DFT results

| Crystal | System | Method | Remark | Result |
|---|---|---|---|---|
| amorphous In-Ga-Zn oxide (In:Ga:Zn = 1:1:4) | Zn atom (neighbours O at 1.96, 1.97 and 2.04 Å; H at 1.59 Å; nearest metal Zn at 3.02 Å; 1.59 Å from the defect) at interstitial H (charge -1; as H on metal; nearest metals Zn at 1.6 Å, Ga at 2.2 Å, Ga at 2.6 Å, Ga at 3.0 Å and Zn at 3.1 Å) | HSE06 ΔSCF on r2SCAN geometries | not checked against measurements; a learned potential made the glass; usually not the lowest form at this charge; includes a lasting rearrangement of the glass; without the cell's charged background, about 0.2 eV higher per unit of positive charge | Zn 2p core-level binding energy shift relative to the Zn average in the defect-free film -0.20 eV |
| amorphous gallium-zinc oxide (1:1 Ga:Zn) | Zn atom (neighbours O at 1.86, 1.90, 1.99 and 2.21 Å; nearest metal Zn at 2.68 Å; 2.4 Å from the defect) at interstitial H (charge +1; as a hydroxyl; nearest metals Zn at 2.4 Å, Zn at 2.4 Å, Zn at 2.4 Å, Zn at 2.7 Å and Ga at 2.7 Å) | r2SCAN ΔSCF | not checked against measurements; a learned potential made the glass; without the cell's charged background, about 0.2 eV higher per unit of positive charge | Zn 2p core-level binding energy shift relative to the Zn average in the defect-free film 0.23 eV |
| amorphous InGaZnO_x (In/Ga/Zn molar ratio 1/3/6) | Zn atom (with a share of the trapped electrons; neighbours O at 1.98, 2.04 and 2.18 Å; nearest metal Ga at 2.61 Å; 1.67 Å from the defect) at an O vacancy (charge 0; the missing O was bonded to 1 Ga and 3 Zn; nearest metals Ga at 1.6 Å, Zn at 1.7 Å, Zn at 1.8 Å, Zn at 2.7 Å and Zn at 3.0 Å) | HSE06 ΔSCF on r2SCAN geometries | not checked against measurements; a learned potential made the glass | Zn 2p core-level binding energy shift relative to the Zn average in the defect-free film 0.26 eV |
| amorphous gallium-zinc oxide (2:1 Ga:Zn) | Zn atom (with a share of the trapped electrons; neighbours O at 1.99, 2.00 and 2.06 Å; nearest metal Ga at 2.56 Å; 4.32 Å from the defect) at interstitial H (charge -1; as a hydroxyl; nearest metals Ga at 2.4 Å, Ga at 2.4 Å, Ga at 2.7 Å, Zn at 2.8 Å and Ga at 3.1 Å) | LAK ΔSCF on r2SCAN geometries | not checked against measurements; a learned potential made the glass; metals trap two of the electrons; includes a lasting rearrangement of the glass; without the cell's charged background, about 0.2 eV higher per unit of positive charge | Zn 2p core-level binding energy shift relative to the Zn average in the defect-free film -0.38 eV |
| amorphous InGaZnO4 | Zn atom (neighbours O at 1.94, 2.01 and 2.04 Å; H at 1.68 Å; nearest metal In at 2.94 Å; 1.68 Å from the defect) at an O vacancy holding one H (charge -1; as H on metal; the missing O was bonded to 3 In and 1 Zn; nearest metals In at 1.7 Å, Zn at 1.7 Å, In at 2.1 Å, In at 2.5 Å and Ga at 3.6 Å) | LAK ΔSCF on r2SCAN geometries | not checked against measurements; a learned potential made the glass; it may ionize in a larger cell; metals trap two of the electrons, and in HSE06 such forms are almost never as stable as charge +1; without the cell's charged background, about 0.2 eV higher per unit of positive charge | Zn 2p core-level binding energy shift relative to the Zn average in the defect-free film -0.27 eV |
| amorphous indium-zinc oxide (5:1 In:Zn) | Zn atom (neighbours O at 1.97, 2.02, 2.04 and 2.11 Å; nearest metal In at 3.12 Å), quenched structure 5, no defects | HSE06 ΔSCF on r2SCAN geometries | not checked against measurements; a learned potential made the glass | Zn 2p core-level binding energy shift relative to the Zn average in the defect-free film 0.48 eV |
| amorphous Al2O3 on an amorphous InGa3Zn2O8 substrate | Zn atom (bonded to 5 O at 2.00 to 2.27 Å; bonded to the added O; 5.8 Å into the amorphous InGa3Zn2O8 from the interface) at interstitial O (charge 0; 6.4 Å into the amorphous InGa3Zn2O8 from the interface) in a stack | HSE06 ΔSCF | atoms' shifts narrowly missed their lab check; one small model of the interface; includes a wider rearrangement of the stack; atoms move off their sites | Zn 2p XPS peak shift toward higher binding energy from the average position inside the amorphous InGa3Zn2O8 before the defect is introduced 0.24 eV |
| amorphous In-Zn oxide (In:Zn = 1:2) | Zn atom (neighbours O at 1.84, 1.92 and 1.93 Å; nearest metal Zn at 2.79 Å; 2.15 Å from the defect) at an O vacancy (charge +2; the missing O was bonded to 2 In and 2 Zn; nearest metals Zn at 2.2 Å, In at 2.5 Å, Zn at 2.6 Å, In at 2.6 Å and Zn at 3.3 Å) | r2SCAN ΔSCF | not checked against measurements; a learned potential made the glass; without the cell's charged background, about 0.2 eV higher per unit of positive charge | Zn 2p core-level binding energy shift relative to the Zn average in the defect-free film 0.86 eV |
| amorphous Al2O3 on an amorphous InGaZnO4 substrate | Zn atom (bonded to 4 O at 1.95 to 2.17 Å and 1 F at 2.11 Å; bonded to the added F; 4.0 Å into the amorphous InGaZnO4 from the interface) at Sn on Ga's site with added F (charge 0; 2.8 Å into the amorphous InGaZnO4 from the interface) in a stack | r2SCAN ΔSCF on HSE06 geometries | atoms' shifts narrowly missed their lab check; one small model of the interface; includes a wider rearrangement of the stack | defect-induced shift in the Zn 2p binding energy of the same atom -0.21 eV |
| amorphous InGaZnO_x (In/Ga/Zn molar ratio 10/1/1) | random atom, non-defective | LAK ΔSCF on r2SCAN geometries | not checked against measurements; a learned potential made the glass | XPS binding-energy shift of Zn 2p from the zinc average in the defect-free film (highest value among 14 sites) 0.44 eV; 1σ scatter in ΔEB(Zn 2p) over 14 sites 0.28 eV; mean Zn 2p core-level binding-energy shift over the 8 sites bonded to 4 O (relative to the Zn mean in the defect-free film) 0.00 eV; mean Zn 2p core-level binding-energy shift over the 6 sites bonded to 5 O (relative to the Zn mean in the defect-free film) -0.11 eV |
| amorphous Al2O3 on an amorphous In3GaZn2O8 substrate | Zn atom (bonded to 4 O at 1.92 to 2.26 Å; 2.6 Å from the defect's centre; 0.9 Å into the amorphous In3GaZn2O8 from the interface) at an O vacancy (charge +2; 0.4 Å into the amorphous Al2O3 from the interface) in a stack | HSE06 ΔSCF | atoms' shifts narrowly missed their lab check; one small model of the interface; includes a wider rearrangement of the stack | Zn 2p XPS peak shift toward higher binding energy from the average position inside the amorphous In3GaZn2O8 before the defect is introduced 1.02 eV |
| amorphous In-Ga-Zn oxide (In:Ga:Zn = 1:3:2) | Zn atom (with a share of the trapped electrons; neighbours O at 1.99, 2.00 and 2.11 Å; nearest metal Ga at 2.37 Å; 1.74 Å from the defect) at an O vacancy holding one H (charge -1; as H on metal; the missing O was bonded to 2 Ga and 1 Zn; nearest metals Ga at 1.6 Å, Zn at 1.7 Å, Ga at 1.9 Å, Ga at 2.9 Å and Zn at 3.4 Å) | r2SCAN ΔSCF | not checked against measurements; a learned potential made the glass; it may ionize in a larger cell; metals trap two of the electrons, and in HSE06 such forms are almost never as stable as charge +1; without the cell's charged background, about 0.2 eV higher per unit of positive charge | Zn 2p core-level binding energy shift relative to the Zn average in the defect-free film -0.41 eV |
| amorphous Ga-Zn oxide (Ga:Zn = 1:5) | metal with a share of the trapped electrons at an O vacancy (charge 0) | HSE06 ΔSCF on r2SCAN geometries | not checked against measurements; a learned potential made the glass; some sites include a lasting rearrangement of the glass | average Zn 2p chemical shift at 34 zinc sites from the mean zinc binding energy in the defect-free film 0.04 eV; Zn 2p binding energy minus its mean value in the defect-free film (minimum over 34 Zn sites) -0.73 eV; highest Zn 2p core-level shift among 34 Zn sites, relative to the mean Zn 2p binding energy of the defect-free film 0.78 eV; dispersion (1 s.d.) of zinc 2p core-level shifts among the 34 such sites occupied by zinc 0.42 eV; mean Zn 2p core-level binding-energy shift over the 6 sites bonded to 2 O (relative to the Zn mean in the defect-free film) 0.54 eV; mean Zn 2p core-level binding-energy shift over the 28 sites bonded to 3 O (relative to the Zn mean in the defect-free film) -0.07 eV |
| amorphous InGaZnO_x (In/Ga/Zn molar ratio 2/1/2) | Zn atom (neighbours O at 1.93, 1.96 and 2.05 Å; H at 1.64 Å; nearest metal In at 2.91 Å; 1.64 Å from the defect) at an O vacancy holding two H (charge 0; as two H on metals; the missing O was bonded to 3 In and 1 Zn; nearest metals In at 2.0 Å, Zn at 2.1 Å, In at 2.2 Å, In at 2.3 Å and Zn at 3.6 Å) | HSE06 ΔSCF on r2SCAN geometries | not checked against measurements; a learned potential made the glass | Zn 2p core-level binding energy shift relative to the Zn average in the defect-free film 0.27 eV |
| amorphous indium-zinc oxide (2:1 In:Zn) | Zn atom (with a share of the trapped electrons; neighbours O at 1.92, 2.00 and 2.02 Å; nearest metal Zn at 2.41 Å; 1.82 Å from the defect) at an O vacancy with one H 3.7 Å away (charge -1; as H on metal; the missing O was bonded to 1 In and 2 Zn; the metals nearest to the vacant site are Zn at 1.7 Å, In at 1.8 Å, Zn at 1.8 Å, Zn at 3.0 Å and In at 3.4 Å) | r2SCAN ΔSCF | not checked against measurements; a learned potential made the glass; it may ionize in a larger cell; metals trap two of the electrons, and in HSE06 such forms are almost never as stable as charge +1; without the cell's charged background, about 0.2 eV higher per unit of positive charge | Zn 2p core-level binding energy shift relative to the Zn average in the defect-free film -0.39 eV |
| amorphous Al2O3 on an amorphous InGaZn4O7 substrate | Zn atom (bonded to 3 O at 1.91 to 1.97 Å and 1 F at 2.07 Å; bonded to the added F; 1.5 Å into the amorphous InGaZn4O7 from the interface) at an O vacancy with added F (charge +1; 0.3 Å into the amorphous Al2O3 from the interface) in a stack | PBEsol ΔSCF on HSE06 geometries | atoms' shifts narrowly missed their lab check; one small model of the interface | Zn 2p XPS peak shift toward higher binding energy from the average position inside the amorphous InGaZn4O7 before the defect is introduced 0.73 eV; initial-state contribution to the Zn 2p core-level shift relative to the mean line position inside defect-free amorphous InGaZn4O7 0.56 eV; final-state relaxation component of the zinc 2p photoemission shift from the average line inside the amorphous InGaZn4O7 before the defect is introduced 0.17 eV |